4H-SiC (P6_3mc), Na at the C position (Na(C)), 4H polytype, hexagonal (h) C site, charge +2, 1 unpaired electron, Na relaxed off the site, like an interstitial beside a vacancy; PBEsol (partly with r2SCAN force constants) + T-matrix (remark: not checked against measurements; the defect's scattering is probably a little low; a charged defect's resonance can depend on the cell's size; leaves out scattering by the defect's spin or reorientation; from a small supercell, whose images affect the defect strongly; rough, as a distortion around the defect is nearly unstable; sensitive to a small gap between the defect's levels); lowest phonon scattering resonance frequency (sharp or broad) from phase-shift analysis 3.0 THz